DFT results

## LaSc2Ga3 in P4/mmm, No. 123
HISS results
elastic constant C33: 115.8 GPa
elastic constant C44: 68.49 GPa
Poisson's ratio (Hill average): 0.247

## NbMoN in P31m
GGA-PBEsol results
elastic constant C33: 409.3 GPa
elastic constant C44: 158.6 GPa
Poisson's ratio (Hill average): 0.306
longitudinal speed of sound in a polycrystal: 7.250 km/s
transverse speed of sound in a polycrystal: 3.833 km/s
elastic Debye temperature: 548.4 K